C absorbed interstitially just under the Si-terminated CoSi₂(111) surface, 2.0 C atoms/nm², most stable site up to 2.58 Å deep by rev-vdW-DF2 → maximum host-atom displacement 1.13 Å, host-lattice distortion energy E_dist 1.32 eV
transition state for H diffusion into Al-terminated RuAl(100), the most weakly bound atom of an adsorbed layer of 9.8 H atoms/nm² (7 per cell), with the others left on the surface, between its most stable site on the surface and that up to 2.15 Å deep by rev-vdW-DF2 → largest H-induced displacement of a host atom (all H atoms in the cell combined) 0.51 Å, host deformation energy E_def (per cell, all H atoms combined) 1.31 eV